| Formula | Case | Method | Remark | Arrhenius activation energy of the reaction from the adsorbed state (250 °C) [eV] | Log10 of the rate constant of the reaction from the adsorbed state in s⁻¹ (250 °C) | Log10 of the reverse rate constant in s⁻¹ (250 °C) | Log10 of the reaction probability per collision (250 °C) |
|---|---|---|---|---|---|---|---|
| amorphous SiO2 with 4.1 OH per nm² | reaction [C5H9O2]* + Mo(CO)6 → [C5H9O2]Mo(CO)5* + CO at a full inhibitor layer of pivalic acid (bound by tBuCOOH + OH* → C5H9O2* + H2O; 2.8 per nm²), less one molecule per cell,, 1.45 nm² cell, gas at 10 Pa | transition-state theory on optB88-vdW//r2SCAN+rVV10 | not checked against measurements; an unconfirmed saddle; one patch of a glass that a learned potential made; the slab has a lower form; with estimated vibrations | 1.33 | -0.1 | 8.6 | -8.8 |